First-principles data

Formula  System  Functional  Remark  Co 2p3/2 binding energy (referenced to the Fermi level, calibrated to one measured line) [eV]
bare Co(0001) slab  surface Co atom (bonded to 9 Co, and to C and Mo of the adsorbate; 0.1 Å above the adsorbate-free surface's top heavy atom; one of 3 alike) beside the adsorbed product of the step Mo(CO)6 → Mo(CO)5* + CO*, surface coverage 1.19 nm⁻²  RPBE ΔSCF on r²SCAN+rVV10 geometries  its lab check passed, but had no case like this; its calibration, in a metal, may not carry over; the product may have lower forms; about the mean of a spin-split line  778.18
pristine CoSi2(111) terminated by a complete Si–Co–Si triple layer  surface Co atom (bonded to 7 Si, and to I of the adsorbate; 0.5 Å below the adsorbate-free surface's top heavy atom; one of 2 alike) beside intact adsorbed TiI4, surface coverage 0.91 nm⁻²  PBEsol ΔSCF on r²SCAN+rVV10 geometries  its lab check passed, but had no case like this; partly dissociated, with a bond stretched by over 18%; its calibration, in a metal, may not carry over; at best metastable, as a reacted form is lower  778.39